First-principles data

Ni2CuSn in I4/mmm, +1% biaxial strain in the (001) plane by DFT-HSE06 (remark: doubtful: it relaxed to a cell whose proportions differ from the given one's by over 8%) → D(E) averaged from about 0.2 eV below to about 0.2 eV above EF 0.391 states/eV per atom, Fermi velocity averaged over the Fermi surface 8.488 10⁵ m/s, elastic strain energy 0.269 meV per atom, direction-averaged in-plane stress σip (positive for tension) 0.316 GPa
MnAu4 in C2/m by DFT-r2SCAN (remark: not the ground state) → magnetization M 0.0 Bohr magnetons per atom; vs experiment: MnAu4 (Ni4Mo type, I4/m): saturation moment per atom 0.83 μB (0 K, ordered state)
Ca3Sn2GeTe6 in P1 by DFT-PBEsol → aggregate shear-wave velocity VS 1.980 km/s, ΘD (elastic) 209.6 K
GaS in Pnnm by DFT-r2SCAN (remark: without LO-TO splitting) → highest-frequency Γ mode without LO–TO splitting 399 cm^-1; vs experiment: GaS (β, P63/mmc): highest zone-centre phonon 360.7 cm⁻¹ (293 K, A1g, Raman-active modes, Raman scattering)